Crystal & Symmetry & Functional & Result \\
\hline
Ca-Ag-Au-Ga compound CaAgAu$_{2}$Ga & I$\bar{4}$m2, No. 119 & r²SCAN & bare Drude plasma energy 5.61 eV; lowest plasmon frequency 9.90 eV; −ε′/ε″ (633 nm) 1.4; solar absorptance α$_{s}$ (opaque) 28 %; luminous transmittance of a 10 nm thick film 36 %; spectral extent of optical hyperbolicity 0.00 eV \\
NiCu7 & Fm-3m & r²SCAN & bare Drude plasma energy 6.30 eV; lowest plasmon frequency 10.63 eV; −ε′/ε″ (633 nm) 0.97; solar absorptance α$_{s}$ (opaque) 25 %; luminous transmittance of a 10 nm thick film 30 %; mean imaginary dielectric constant ε₂ due to interband transitions at wavelengths of 800 to 2500 nm 52 \\
Y-Rh-Zn compound YRh$_{6}$Zn$_{5}$ & Immm, No. 71 & r²SCAN & bare Drude plasma energy 4.70 eV; smallest eigenvalue of the unscreened plasma frequency tensor 4.25 eV; lowest plasmon frequency 12.87 eV; −ε′/ε″ (633 nm) 0.04; solar absorptance α$_{s}$ (opaque) 41 %; luminous transmittance of a 10 nm thick film 28 % \\
Fe-Al compound FeAl$_{2}$ & Fd$\bar{3}$m, No. 227 & r²SCAN & bare Drude plasma energy 1.16 eV; lowest plasmon frequency 18.67 eV; solar absorptance α$_{s}$ (opaque) 45 %; luminous transmittance of a 10 nm thick film 21 %; mean imaginary dielectric constant ε₂ due to interband transitions at wavelengths of 800 to 2500 nm 36 \\
Ca2Au3Zn6 & P-62m & r²SCAN & bare Drude plasma energy 5.16 eV; smallest eigenvalue of the unscreened plasma frequency tensor 4.59 eV; lowest plasmon frequency 8.13 eV; −ε′/ε″ (633 nm) 1.2; solar absorptance α$_{s}$ (opaque) 22 %; luminous transmittance of a 10 nm thick film 28 % \\
Pd2PtSb & F-43m & r²SCAN & bare Drude plasma energy 7.15 eV; lowest plasmon frequency 17.22 eV; −ε′/ε″ (633 nm) 0.73; solar absorptance α$_{s}$ (opaque) 34 %; luminous transmittance of a 10 nm thick film 45 %; mean imaginary dielectric constant ε₂ due to interband transitions at wavelengths of 800 to 2500 nm 15 \\
Sc5MgNi6 & Immm & r²SCAN & bare Drude plasma energy 4.89 eV; smallest eigenvalue of the unscreened plasma frequency tensor 4.54 eV; lowest plasmon frequency 13.39 eV; −ε′/ε″ (633 nm) 0.32; solar absorptance α$_{s}$ (opaque) 38 %; luminous transmittance of a 10 nm thick film 48 % \\
AgSnSe$_{2}$ (silver tin selenide) & P4/mmm, No. 123 & r²SCAN & bare Drude plasma energy 5.09 eV; smallest eigenvalue of the unscreened plasma frequency tensor 4.56 eV; lowest plasmon frequency 1.89 eV; width of the transparency window above the plasmon 0.00 eV; solar absorptance α$_{s}$ (opaque) 46 %; luminous transmittance of a 10 nm thick film 33 % \\
SrAgSn3 & Cmcm & r²SCAN & bare Drude plasma energy 5.35 eV; smallest eigenvalue of the unscreened plasma frequency tensor 2.28 eV; lowest plasmon frequency 11.57 eV; solar absorptance α$_{s}$ (opaque) 38 %; luminous transmittance of a 10 nm thick film 21 %; spectral extent of optical hyperbolicity 0.72 eV \\
ScTiN2 & P4/mmm & r²SCAN & bare Drude plasma energy 5.91 eV; smallest eigenvalue of the unscreened plasma frequency tensor 5.83 eV; lowest plasmon frequency 1.87 eV; width of the transparency window above the plasmon 0.00 eV; solar absorptance α$_{s}$ (opaque) 46 %; luminous transmittance of a 10 nm thick film 71 % \\
Ti-Nb-Al compound TiNb$_{4}$Al & P2$_{1}$/m, No. 11 & r²SCAN & bare Drude plasma energy 3.58 eV; smallest eigenvalue of the unscreened plasma frequency tensor 3.40 eV; lowest plasmon frequency 19.59 eV; −ε′/ε″ (633 nm) 0.34; solar absorptance α$_{s}$ (opaque) 35 %; luminous transmittance of a 10 nm thick film 22 % \\
Y-Cu-Al compound YCu$_{2}$Al & Fm$\bar{3}$m, No. 225 & r²SCAN & bare Drude plasma energy 4.98 eV; lowest plasmon frequency 13.90 eV; −ε′/ε″ (633 nm) 0.06; solar absorptance α$_{s}$ (opaque) 44 %; luminous transmittance of a 10 nm thick film 31 %; mean imaginary dielectric constant ε₂ due to interband transitions at wavelengths of 800 to 2500 nm 24 \\
Nb-Fe-Ni compound NbFe$_{4}$Ni & F$\bar{4}$3m, No. 216 & r²SCAN & bare Drude plasma energy 2.81 eV; lowest plasmon frequency 10.20 eV; −ε′/ε″ (633 nm) 0.10; solar absorptance α$_{s}$ (opaque) 38 %; luminous transmittance of a 10 nm thick film 18 %; mean imaginary dielectric constant ε₂ due to interband transitions at wavelengths of 800 to 2500 nm 59 \\
Cu$_{2}$GeSe$_{3}$ & P31m, No. 157 & r²SCAN & bare Drude plasma energy 1.85 eV; smallest eigenvalue of the unscreened plasma frequency tensor 1.50 eV; lowest plasmon frequency 16.76 eV; solar absorptance α$_{s}$ (opaque) 67 %; luminous transmittance of a 10 nm thick film 49 %; spectral extent of optical hyperbolicity 0.00 eV \\
Y3IrAg & Fmmm & r²SCAN & bare Drude plasma energy 2.56 eV; smallest eigenvalue of the unscreened plasma frequency tensor 2.33 eV; lowest plasmon frequency 12.22 eV; −ε′/ε″ (633 nm) 0.26; solar absorptance α$_{s}$ (opaque) 44 %; luminous transmittance of a 10 nm thick film 34 % \\
Mn-Ni-Zn compound MnNi$_{9}$Zn$_{2}$ & P4/mmm, No. 123 & r²SCAN & bare Drude plasma energy 5.12 eV; smallest eigenvalue of the unscreened plasma frequency tensor 4.93 eV; lowest plasmon frequency 11.27 eV; −ε′/ε″ (633 nm) 0.52; solar absorptance α$_{s}$ (opaque) 33 %; luminous transmittance of a 10 nm thick film 22 % \\
Ag2Zn3Al2 & C2/m & r²SCAN & bare Drude plasma energy 7.19 eV; smallest eigenvalue of the unscreened plasma frequency tensor 5.93 eV; lowest plasmon frequency 11.92 eV; −ε′/ε″ (633 nm) 0.78; solar absorptance α$_{s}$ (opaque) 22 %; luminous transmittance of a 10 nm thick film 13 % \\
V-W-Rh compound V$_{2}$WRh$_{5}$ & Pbam, No. 55 & r²SCAN & bare Drude plasma energy 4.45 eV; smallest eigenvalue of the unscreened plasma frequency tensor 3.91 eV; lowest plasmon frequency 10.02 eV; −ε′/ε″ (633 nm) 0.20; solar absorptance α$_{s}$ (opaque) 29 %; luminous transmittance of a 10 nm thick film 10 % \\
Ti-V-W compound TiVW$_{6}$ & P4/mmm, No. 123 & r²SCAN & bare Drude plasma energy 6.79 eV; lowest plasmon frequency 15.64 eV; −ε′/ε″ (633 nm) 0.08; solar absorptance α$_{s}$ (opaque) 36 %; luminous transmittance of a 10 nm thick film 20 %; spectral extent of optical hyperbolicity 0.00 eV \\
CoPt4Be & P4/mmm & r²SCAN & bare Drude plasma energy 6.87 eV; smallest eigenvalue of the unscreened plasma frequency tensor 5.23 eV; −ε′/ε″ (633 nm) 0.58; solar absorptance α$_{s}$ (opaque) 28 %; luminous transmittance of a 10 nm thick film 20 %; spectral extent of optical hyperbolicity 0.00 eV \\
Zr-Pd-Zn compound ZrPdZn$_{11}$ & C2/m, No. 12 & r²SCAN & bare Drude plasma energy 5.03 eV; smallest eigenvalue of the unscreened plasma frequency tensor 4.40 eV; lowest plasmon frequency 12.99 eV; −ε′/ε″ (633 nm) 0.15; solar absorptance α$_{s}$ (opaque) 36 %; luminous transmittance of a 10 nm thick film 23 % \\
SrPdIn$_{2}$Si (strontium palladium indium silicide) & I4mm, No. 107 & r²SCAN & bare Drude plasma energy 5.16 eV; smallest eigenvalue of the unscreened plasma frequency tensor 5.01 eV; lowest plasmon frequency 12.34 eV; solar absorptance α$_{s}$ (opaque) 44 %; luminous transmittance of a 10 nm thick film 17 %; spectral extent of optical hyperbolicity 0.00 eV \\
Pd2Au5In4 & P2/m & r²SCAN & bare Drude plasma energy 5.57 eV; smallest eigenvalue of the unscreened plasma frequency tensor 5.11 eV; lowest plasmon frequency 10.01 eV; −ε′/ε″ (633 nm) 1.3; solar absorptance α$_{s}$ (opaque) 25 %; luminous transmittance of a 10 nm thick film 28 % \\
Ni-Ru-Al compound NiRu$_{4}$Al$_{5}$ & P4/mmm, No. 123 & r²SCAN & bare Drude plasma energy 5.99 eV; smallest eigenvalue of the unscreened plasma frequency tensor 4.71 eV; lowest plasmon frequency 22.94 eV; −ε′/ε″ (633 nm) 0.44; solar absorptance α$_{s}$ (opaque) 36 %; luminous transmittance of a 10 nm thick film 49 % \\